Computed values

* amorphous SiO2 with 4.1 OH per nm², C atom (bonded to H, 2 C and Mg; one of 6 alike) of intact adsorbed MgCp2, coverage 0.69 per nm²: PBEsol ΔSCF on r2SCAN+rVV10 geometries (remark: its lab check passed, but had no case like this; one small patch, and a learned potential made the glass; the surface is metastable, as it has a lower form; partly dissociated, with a bond stretched by over 18%) carbon 1s ionisation energy referred to the adsorbate-free surface's vacuum level after calibration against a single measured line 288.87 eV